Simulation summary

According to r²SCAN, Pb4Cd2S3Se3 (space group C2/m) (+2.25% uniaxial strain parallel to [010]) has a strain energy of 2.737 meV per atom and an applied uniaxial stress (σ > 0 for tension) of 1.498 GPa.

At the MACE-MPA-0 (machine-learned potential) level, normal spinel MgAl2O4 (-1.2% uniaxial strain parallel to [111]) shows a strain energy of 1.479 meV per atom and an applied uniaxial stress (σ > 0 for tension) of -4.072 GPa.

According to BEEF-vdW, Ca3MgO4 (space group Cmmm) (+0.8% uniaxial strain along [001]) has a strain energy of 0.400 meV per atom and an applied uniaxial stress (σ > 0 for tension) of 1.377 GPa.

According to GGA-PBEsol, Ga3AlPAs3 (space group R3m) (+1.2% equibiaxial strain in (11-20)) has a strain energy of 3.086 meV per atom and an avg. in-plane stress (+ = tension) of 1.844 GPa.

According to GGA-PBEsol, t-LaNbO4 (+1.5% uniaxial strain parallel to [001]) has a strain energy of 1.218 meV per atom and an applied uniaxial stress (σ > 0 for tension) of 1.873 GPa.

According to PET-OMat-S (machine-learned potential), ThNBr (space group P4/nmm) (-1.5% biaxial strain in the (001) plane) has a strain energy of 5.795 meV per atom and an avg. in-plane stress (+ = tension) of -2.568 GPa.

According to BEEF-vdW, ordered Ga0.75Al0.25P (space group P-4m2) (-1.5% equibiaxial strain in (001)) has a strain energy of 4.174 meV per atom and an avg. in-plane stress (+ = tension) of -2.093 GPa.

According to optPBE-vdW, 3R β-CuCNS (space group R3m) (+2% uniaxial strain along [11-20]) has a strain energy of 0.620 meV per atom and an applied uniaxial stress (σ > 0 for tension) of 0.626 GPa.

At the EAM (force field) level, Zr5Co (space group P4/mmm) (under +1.5% shear between [100] and [001]) shows a strain energy of 0.836 meV per atom and a τ_shear of 0.867 GPa.

According to r²SCAN, InGaB2N4 (space group I-42m) (+1.6% biaxial strain in the (110) plane) has a strain energy of 7.712 meV per atom and an avg. in-plane stress (+ = tension) of 8.543 GPa.

At the SevenNet-0 (machine-learned potential) level, Ca2AlF8 (space group C2/m) (+4.5% shear strain between [100] and [010]) shows a strain energy of 0.793 meV per atom and a τ_shear of 0.455 GPa.

At the mBEEF level, GaAl3N3P (space group Amm2) (-0.5% uniaxial strain parallel to [010]) shows a strain energy of 0.261 meV per atom and an applied uniaxial stress (σ > 0 for tension) of -1.214 GPa.

At the r²SCAN level, RbLi2YCl6 (space group R-3) (under +3.6% shear between [0001] and [1-100]) shows a strain energy of 0.654 meV per atom and a τ_shear of 0.199 GPa.

At the SevenNet-0 (machine-learned potential) level, NbRu2Al (space group Fm-3m) (+1.5% uniaxial strain along [111]) shows a strain energy of 0.277 meV per atom and an applied uniaxial stress (σ > 0 for tension) of 0.765 GPa.

At the r²SCAN level, YAlO3 (space group Pnma) (-0.8% biaxial strain in the (001) plane) shows a strain energy of 1.552 meV per atom and an avg. in-plane stress (+ = tension) of -3.087 GPa.

According to PET-OMAD-S (machine-learned potential), ZnNbF6 (space group P312) (+2.4% biaxial strain in (0001), no Poisson relaxation) has a strain energy of 3.558 meV per atom and an avg. in-plane stress (+ = tension) of 1.793 GPa.

At the SevenNet-l3i5 (machine-learned potential) level, Sc5Co4Ni (space group P4/mmm) (+2.4% uniaxial strain parallel to [100]) shows a strain energy of 2.890 meV per atom and an applied uniaxial stress (σ > 0 for tension) of 2.490 GPa.

At the Stillinger-Weber (force field) level, ordered Hg0.6Zn0.4Te (space group I-4m2) (-1.2% uniaxial strain parallel to [001]) shows a strain energy of 0.510 meV per atom and an applied uniaxial stress (σ > 0 for tension) of -0.430 GPa.

According to N12, MgCd2O3 (space group P-3m1) (-1.5% equibiaxial strain in (0001)) has a strain energy of 4.341 meV per atom and an avg. in-plane stress (+ = tension) of -3.762 GPa.

At the r²SCAN level, GaAlS2Se (space group Cm) (+2.4% uniaxial strain parallel to [010]) shows a strain energy of 3.821 meV per atom and an applied uniaxial stress (σ > 0 for tension) of 2.233 GPa.

According to rVV10, In3Ga2As4Sb (space group R3m) (+2% equibiaxial strain in (0001)) has a strain energy of 6.654 meV per atom and an avg. in-plane stress (+ = tension) of 1.793 GPa.

At the PET-OMat-S (machine-learned potential) level, Nb8Ag (space group I4/mmm) (-0.5% equibiaxial strain in (001)) shows a strain energy of 0.571 meV per atom and an avg. in-plane stress (+ = tension) of -1.006 GPa.

At the LDA+SOC level, NaLiTa2S4 (space group P-3m1) (-0.5% equibiaxial strain in (0001)) shows a strain energy of 0.588 meV per atom and an avg. in-plane stress (+ = tension) of -1.202 GPa.

According to GFN1-xTB (tight binding), In3Al2P2As3 (space group R3m) (+1% biaxial strain in (0001), no Poisson relaxation) has a strain energy of 1.997 meV per atom and an avg. in-plane stress (+ = tension) of 1.281 GPa.

At the GGA-PBEsol level, ScGaAl2N4 (space group P3m1) (-0.5% uniaxial strain parallel to [0001]) shows a strain energy of 0.250 meV per atom and an applied uniaxial stress (σ > 0 for tension) of -1.171 GPa.

At the MACE-MPA-0+D3(BJ) (machine-learned potential) level, AlSiS (space group R-3m) (+0.75% equibiaxial strain in (0001)) shows a strain energy of 0.838 meV per atom and an avg. in-plane stress (+ = tension) of 0.875 GPa.

At the LDA level, Pb3SnSeTe3 (space group P4/mmm) (+3% biaxial strain in (001), no Poisson relaxation) shows a strain energy of 23.62 meV per atom and an avg. in-plane stress (+ = tension) of 3.749 GPa.

At the GFN1-xTB (tight binding) level, ordered Sn0.5Ge0.25Si0.25 (space group P-4m2) (-1.5% equibiaxial strain in (001)) shows a strain energy of 2.792 meV per atom and an avg. in-plane stress (+ = tension) of -1.068 GPa.

At the PET-OMat-S (machine-learned potential) level, GdGa3O6 (space group R3) (under uniaxial strain of +2.4% in the [0001] direction, other dimensions fixed) shows a strain energy of 4.040 meV per atom and an applied uniaxial stress (σ > 0 for tension) of 4.660 GPa.

According to r²SCAN, zinc-blende AlP (space group F-43m) (+2% uniaxial strain along [110], other dimensions held) has a strain energy of 4.227 meV per atom and an applied uniaxial stress (σ > 0 for tension) of 3.271 GPa.

According to r2SCAN+D3(BJ)-ATM, Cs2LiInCl6 (space group P-3m1) (+1.5% uniaxial strain along [1-100]) has a strain energy of 0.545 meV per atom and an applied uniaxial stress (σ > 0 for tension) of 0.407 GPa.

At the PET-OMat-S (machine-learned potential) level, ZnO (space group P3m1) (+2.4% equibiaxial strain in (0001)) shows a strain energy of 9.753 meV per atom and an avg. in-plane stress (+ = tension) of 5.200 GPa.